DFT results

Within rev-vdW-DF2, the band of the wag of OH2 bonded to La (mixed with the rock of OH2 bonded to La; one mode per cell) at the reacting site before the step La-O-H* + HfCl4 → La-O-HfCl3* + HCl (earlier: LaCp3 binds at O-H and loses Cp as CpH, then H2O replaces the grafted group's Cp with OH, releasing CpH (twice)) on α-cristobalite SiO2(101) with 4.9 single silanols per nm² (1.6 nm² cell) (remark: such values missed their lab check in r2SCAN+rVV10; other bonds also changed, which the equation doesn't show; less sure, as it couples to atoms that were held) is found to have a harmonic wavenumber of 608 cm-1.